First-principles data

Q: What does HSE06@PBE give for a (001)-oriented cotunnite-type barium diiodide surface (d_slab = 21.7 Å)?
A: The ionization potential is 6.43 eV.